Simulation summary

CF3COOH adsorbed on Si(100)-(2×1), with one Cl on each dimer atom (coverage 0.85 per nm², reacted: 1 of its O on 1 Si, 1 of its C on 1 Si, inserted into a surface bond, and in the surface 1 Si-Si bond opened) was studied in ωB97M-V//r2SCAN+rVV10 (remark: not checked against measurements; other products may be lower), where its reactive adsorption energy from the gas (negative if exothermic) equals -0.75 eV.
Within r²SCAN, a Zn atom (bonded to 5 O at 1.90 to 2.27 Å) in InGaZnO4 in a low-density amorphous state at 5.53 g/cm³ (quenched structure 4, no defects) (remark: such values missed their lab check; a learned potential made the glass) is found to have a quadrupole coupling C_Q of ⁶⁷Zn of -21.4 MHz and a field-gradient asymmetry η of 0.66.
Within HSE06-D3(BJ)//r2SCAN+rVV10, the reaction Mo(CO)6 → Mo(CO)5* + CO at a full inhibitor layer of butanoic acid (bound by nPrCOOH + OH* → C4H7O2* + H2O; 3.4 per nm²) on a-SiO2 slab with 4.1 surface OH per nm² (1.45 nm² of surface per supercell) (remark: not checked against measurements; one patch of a glass that a learned potential made; the slab has a lower form) is found to have a transition-state energy (relative to the separated reactants) of 0.99 eV, an activation barrier (from the adsorbed state) of 1.57 eV, a shift of the transition-state energy by the inhibitor (inhibited less uninhibited surface, each at its best site) of 0.74 eV, a reaction energy (from the separated reactants to the adsorbed products) of 0.57 eV and a reaction energy (from the separated reactants to the separated products) of 0.88 eV.
Trimethylgallium adsorbed on a-HfO2 slab with 6.7 surface OH per nm² (1.19 nm² of surface per supercell) was studied in optB88-vdW//r2SCAN+rVV10 (remark: not checked against measurements; one patch of a glass that a learned potential made), where its molecular adsorption energy (negative if bound) equals -1.04 eV.
HfCl4 adsorbed on a full inhibitor layer of butanethiol (bound by BuSH + OH* → C4H9S* + H2O; 4.1 per nm²), less one molecule per cell, on amorphous MoO3 slab with a surface OH density of 4.1 per nm², modeling the native oxide on molybdenum (supercell area 1.46 nm², p_gas = 10 Pa) was studied in transition-state theory on rev-vdW-DF2//r2SCAN+rVV10 (remark: not checked against measurements; one patch of a glass that a learned potential made; with estimated vibrations), where its log10 of the equilibrium fractional coverage by the intact molecule, ignoring reactions (250 °C) equals -3.0.
The reaction O-H* + Mo(NtBu)2(NMe2)2 → O-Mo(NtBu)2(NMe2)* + HNMe2 (Mo(NtBu)2(NMe2)2 = bis(tert-butylimido)bis(dimethylamido)molybdenum) at a full inhibitor layer of bis(dimethylamino)dimethylsilane (bound by SiMe2(NMe2)2 + H* → SiC4H12N* + C2H7N; 1.8 per nm²), less one molecule per cell, on amorphous Al2O3 with 7.2 OH per nm² (1.11 nm² cell, gas at 10 Pa) was studied in transition-state theory on rev-vdW-DF2//r2SCAN+rVV10 (remark: not checked against measurements; from a constrained structure, not a true saddle; one patch of a glass that a learned potential made; the slab has a lower form; the top may be a constrained point on the way into the layer; with estimated vibrations), where its log10 of the reverse rate constant in s⁻¹ (250 °C) equals 7.6 and its log10 of the reaction probability per collision (250 °C) equals -6.1.
Within ωB97X-D3(BJ), gaseous IrCp(CO)(NH3)⁺ (doublet, cation of: ammine(carbonyl)(cyclopentadienyl)iridium) is found to have a Hirshfeld spin population on the carbonyl ligand of 0.11 and a Hirshfeld spin population on the ammine ligand of 0.04.
Within rev-vdW-DF2, the conversion of adsorbed CH3NC(CH3)NC and adsorbed oxygen into adsorbed CH2NC(CH3)NC and adsorbed OH on Ru(0001) (remark: not checked against measurements) is found to have a reaction energy (each species adsorbed separately) of 0.37 eV.
MeSH adsorbed on Mo(110), with half a layer of O in threefold hollows (2×1) (coverage 0.89 per nm², reacted: split into CH3S (on Mo) and H (on Mo), 1 S-H bond opened) was studied in rev-vdW-DF2 (remark: not checked against measurements; other products may be lower), where its reactive adsorption energy from the gas (negative if exothermic) equals -2.10 eV.
the aqueous oxidation of the Si-H bond of Si(NH2)3-H (a cluster model of hydrogen-rich nitride or polysilazane) by H2O2 (multistep oxidation in 1 M etchant with 3 extra explicit solvent waters) was studied in B3LYP-D4/C-PCM (remark: this method missed its lab check; probably overstates the barrier, as another protonated group would leave first), where its Gibbs energy rise at 25 °C (between the two points that set ωB97M-V's barrier) equals 62.5 kJ/mol.
Within PBE0-D3(BJ)/SMD//B3LYP-D4, the aqueous cleavage of the Si-O bond of C8H24O4Si4 (SMILES C[Si]1(C)O[Si](C)(C)O[Si:1](C)(C)[O:2][Si](C)(C)O1, between its mapped atoms) by acid hydrolysis with H3O⁺ (with 3 extra explicit water molecules and 1 M etchant, via an associative route) (remark: this method missed its lab check; probably too high, as the hydronium must stay beside the bond) is found to have a Gibbs energy barrier at 25 °C (largest rise from the reactants or any minimum reached first) of 99.0 kJ/mol and a log10 of the Eyring rate per bond in s⁻¹ (25 °C, 1 mol/L of etchant) of -4.6.
the reaction Cu(P(CH3)3)(acac)(g) + 3 AlH3(N(CH3)3)(g) → CuAl2(s) + AlH2(acac)(g) + 3 N(CH3)3(g) + P(CH3)3(g) + 7/2 H2(g) (acac: acetylacetonate) was studied in ωB97M-V with measured sublimation enthalpies and rev-vdW-DF2's formation energy of the solid (remark: this method missed its lab check), where its reaction enthalpy at 298 K equals -1.56 eV.
Within rev-vdW-DF2//r2SCAN+rVV10, the reaction Mo(CO)6 → Mo(CO)5* + CO* at a full inhibitor layer of methanethiol (bound by MeSH → CH3S* + ½ H2; 8.1 per nm²) on W (110), bare (1.48 nm² of surface per supercell) (remark: not checked against measurements; other bonds change too; the inhibitors move aside, over an unknown barrier) is found to have a reaction energy (from the separated reactants to the adsorbed products) of 1.56 eV.
Within r2SCAN+rVV10 on rescaled r2SCAN geometries, Cl in an interstitial position in copper (Fm-3m, no. 225) (lowest-energy site, Cl coordinated by 6 Cu, Cl from HCl with H2 released) (remark: not checked against measurements; the small cell strains the interstitial, raising its energy) is found to have a solution energy (without zero-point energy) of 5.08 eV and a solution energy (with zero-point energy from r2SCAN) of 5.09 eV.
zinc blende Al0.67Sc0.33N with La on 16.7% of the cation sites (stress-free, one quasi-random Al24Sc16La8N48 cell) was studied in r²SCAN (remark: the same calculation in HSE06 missed its lab check), where its theoretical band gap (counting any defect levels) equals 2.52 eV.
Within ωB97M-V/SMD//B3LYP-D4 with 12 explicit outer waters and a learned potential's vibrations, the aqueous conversion of [InCl(H2O)5]²⁺ (octahedral, singlet) to [InCl(H2O)6]²⁺ (pentagonal bipyramidal, singlet) (balanced with H2O(l)) (remark: not checked against measurements; unsure by about 10 kJ/mol) is found to have a standard Gibbs energy change at 25 °C of 30.0 kJ/mol.
The etch step (*N)2(*NH)Si(SH) + H2O(g) → (*N)2(*NH)Si(OH) + H2S(g) (H2O replacing SH) on (0001)-oriented β-Si3N4 covered by NH2 and NH species at respective areal densities of 6.0 and 6.0 per nm² (simulation box with 1.50 nm² in-plane area) was studied in transition-state theory on HSE06-D3(BJ)//r2SCAN+rVV10 (remark: r2SCAN+rVV10 missed its lab check on barriers; a higher saddle may lie on the way), where its log10 of the rate of crossing the barrier in s⁻¹ (from the gas at 1 Torr, per free site, 25 °C) equals -23.7, its log10 of the rate of crossing the barrier in s⁻¹ (from the gas at 1 Torr, per free site, 250 °C) equals -12.8, its log10 of the rate of crossing the barrier in s⁻¹ (from the gas at 1 Torr, per free site, 600 °C) equals -6.8, its log10 of the rate constant of crossing the barrier in s⁻¹ (from the adsorbed state, 25 °C) equals -19.7, its log10 of the rate constant of crossing the barrier in s⁻¹ (from the adsorbed state, 250 °C) equals -6.4 and its log10 of the rate constant of crossing the barrier in s⁻¹ (from the adsorbed state, 600 °C) equals 0.6.
the reaction CH3CH2CHC* → CH3CHCHC* + H* on Rh(111) was studied in r2SCAN+rVV10//rev-vdW-DF2 (remark: not checked against measurements; the slab's lower magnetic state isn't used), where its reaction energy (each species adsorbed separately) equals -0.05 eV.
An O atom (bonded to 1 In, 1 Ga and 1 Zn at 1.84 to 2.09 Å) in amorphous 2:1:1 indium-gallium-zinc oxide (quenched structure 3, no defects) was studied in r2SCAN with semicore states (remark: such values missed their lab check; a learned potential made the glass), where its quadrupole coupling C_Q of ¹⁷O equals 5.71 MHz.
Within ωB97M-V//ωB97X-D3(BJ), the gas-phase ion-pair formation e⁻ + Ti(iPr)(OMe)3 → Ti(iPr)(OMe)2⁺ (rearranged) + OCH3⁻ + e⁻ (remark: not checked against measurements) is found to have a thermochemical threshold energy at 0 K of 8.94 eV.
Within r2SCAN-D4/SMD//B3LYP-D4, the breaking of the Ga-N bond in a cluster model of GaN, Ga(OH)2(H2O)-NHGa(OH)2(H2O), on reaction with H2SO4 in the aqueous phase (with 3 extra waters treated explicitly, 1 mol L⁻¹ preassembled etchant, metal first coordinates the incoming group) (remark: this method missed its lab check; the metal has fewer neighbors than in many solids, so may react far more easily than its film; the metal may hold too few waters; ωB97M-V's barriers on metals are below measured ones; forms with a further bridge, which can be much lower, were left out) is found to have a Gibbs energy barrier at 25 °C (largest rise from the reactants or any minimum reached first) of 67.7 kJ/mol and a log10 of the Eyring rate per bond in s⁻¹ (25 °C, 1 mol/L of preassociated etchant) of 0.9.
Pca2_1 ZrO2:Sn with 3.12% Sn on the cation sublattice and 3.12% uncompensated O vacancies on the O sublattice (σ = 0, Zr31SnO62 SQS (one configuration), monodomain, direction 1 = longest axis, direction 3 = +P defined from the fluorite structure) was studied in PBEsol (remark: not checked against measurements), where its elastic constant C44 equals 77 GPa, its elastic constant C55 equals 77 GPa and its elastic constant C66 equals 106 GPa.